First-principles data

| Formula | Space group | Case | Method | Remark | Result |
|---|---|---|---|---|---|
| ZrNbMn2 | Fm-3m | - | DFT (PBEsol) | - | density of states within about 0.2 eV of the Fermi level 0.812 states/eV per atom; mean Fermi velocity 3.905 10⁵ m/s; spin polarisation near the Fermi level -19.81 %; shear modulus (Hill average) 69.59 GPa; Young's modulus (Hill average) 186.8 GPa; elastic constant C11 369.8 GPa |
| trigonal Nb4V2Mo3(11-20) slab | P-3m1, no. 164 | 6.7-Å-thick slab | r2SCAN meta-GGA | doubtful | density of states within about 0.2 eV of the Fermi level 1.235 states/eV per atom |
| tetragonal YAu2Ga2(100) slab | P4/nmm, no. 129 | 8.5-Å-thick slab | HSE06 hybrid DFT | doubtful: the cells may differ in a second way, such as a distortion that only some of them made, so their differences needn't come from the stated change | density of states within about 0.2 eV of the Fermi level 0.339 states/eV per atom |
| monoclinic Ca2Mg3Au2Ga(010) slab | Cm, no. 8 | 10.9-Å-thick slab | HSE06 hybrid DFT | doubtful | density of states within about 0.2 eV of the Fermi level 0.445 states/eV per atom |
| Ta3V2C5 | - | (100) film, slab thickness ca. 9 Å, Miller indices {211} in the underlying cubic lattice, Nb substitution at the outermost Ta positions | DFT (PBEsol) | - | density of states within about 0.2 eV of the Fermi level 0.396 states/eV per atom |
| orthorhombic Ti6Ru5Ir(001) slab | Immm, no. 71 | 6.5-Å-thick slab | optB88-vdW | - | density of states within about 0.2 eV of the Fermi level 0.824 states/eV per atom |
| orthorhombic NbPtPd4(100) slab | Cmmm, no. 65 | 7.8-Å-thick slab | OFR2 | - | density of states within about 0.2 eV of the Fermi level 0.699 states/eV per atom |
| Ti3MoGa2 | P4/mmm | (110) surface, 9.0 Å film | r2SCAN-L | - | density of states within about 0.2 eV of the Fermi level 0.961 states/eV per atom |
| tetragonal Sr2Zr2Sb2OF2 | I4/mmm, no. 139 | - | r2SCAN meta-GGA | - | density of states within about 0.2 eV of the Fermi level 0.318 states/eV per atom |
| NbV4W5 | P4/mmm | - | HSEsol | - | density of states within about 0.2 eV of the Fermi level 0.667 states/eV per atom |
| ScHfIr2 | - | (100) film, slab thickness ca. 9 Å, Miller indices {110} in the underlying cubic lattice, Cu substitution at the outermost Ir positions | r2SCAN meta-GGA | doubtful | density of states within about 0.2 eV of the Fermi level 0.799 states/eV per atom |
| tetragonal Sn4S5(001) slab | I4/m, no. 87 | 11.1-Å-thick slab | DFT (PBEsol) | - | density of states within about 0.2 eV of the Fermi level 0.457 states/eV per atom |
| tetragonal MgAg2Cu(100) slab | I4/mmm, no. 139 | 4.0-Å-thick slab | r2SCAN+D3(BJ) | doubtful | density of states within about 0.2 eV of the Fermi level 0.417 states/eV per atom |
| molybdenum sesquioxide | - | (10-11) film, thickness ≈ 10 Å | DFT (PBEsol) | - | density of states within about 0.2 eV of the Fermi level 0.358 states/eV per atom |
| Sc2C | P-3m1 | - | DFT-LDA | - | density of states within about 0.2 eV of the Fermi level 0.958 states/eV per atom; mean Fermi velocity 2.047 10⁵ m/s |
| tetragonal Nb4VIr5(110) slab | P4/mmm, no. 123 | 6.0-Å-thick slab | r2SCAN meta-GGA | - | density of states within about 0.2 eV of the Fermi level 0.925 states/eV per atom |